Calculated properties

C3Ta5Ti [No. 12], (1 1 0)-oriented surface, top layer Ta, then Ta, 2 C, Ta, Ta and Ti; r2SCAN; electron work function 3.94 eV
AlLa2Sb4 [No. 115], (1 0 0)-oriented surface, top layer LaAlSb2, then LaSb2; r2SCAN+rVV10; electron work function 4.31 eV
SrN2 [I4/mmm], (110) surface, ending in SrN2 over SrN2; r2SCAN; electron work function 1.83 eV
CoFeIn2La6 [No. 107], (0 0 1)-oriented surface, top layer La2In2, then La4Co; r2SCAN; electron work function 2.86 eV
Pd2Sb4Sr3 [No. 12], (0 1 0)-oriented surface, top layer Pd2Sb4Sr3, then Pd2Sb4Sr3; r2SCAN+rVV10; electron work function 3.73 eV
Nb4S8Ti [No. 194], (10-10)-oriented surface, top layer a half layer of Nb, then 2 S, 2 S, TiNb2, 2 S, 2 S, 2 Nb and 2 S; r2SCAN; electron work function 3.84 eV
CuGe6La2 [No. 38], (0 0 1)-oriented surface, top layer La, then Ge, Ge, La and Cu; r2SCAN; electron work function 2.47 eV
Ga3Rh [No. 136], (1 1 1)-oriented surface, top layer a half layer of Ga, then Ga; r2SCAN; electron work function 4.53 eV
Cu3Au-type GeMn3, (1 1 0)-oriented surface, top layer MnGe, then 2 Mn; r2SCAN; electron work function 4.01 eV
AsCr [No. 194], (0001)-oriented surface, top layer As, then Cr; r2SCAN; electron work function 4.75 eV
BaO6RhRu [No. 149], (10-10)-oriented surface, top layer a half layer of BaO2, then Rh; r2SCAN; electron work function 4.67 eV
Cr [No. 223], (1 1 0)-oriented surface, top layer a half layer of Cr, then Cr; r2SCAN; electron work function 4.12 eV [experiment: Cr (Im-3m): work function 4.6 eV (average value)]
In3Se2 [No. 43], (1 0 1)-oriented surface, top layer In, then Se; r2SCAN+rVV10; electron work function 4.49 eV
GaPtTi [No. 194], (10-10)-oriented surface, top layer PtGa, then 2 Ti; r2SCAN; electron work function 5.10 eV
Sc2Mg2AgAu2Zn [P-4m2], (100) surface, ending in ScMgAgAu over ScMgAuZn; r2SCAN; electron work function 3.84 eV
CuLuSi [No. 194], (0001)-oriented surface, top layer a half layer of Lu, then CuSi; r2SCAN; electron work function 2.24 eV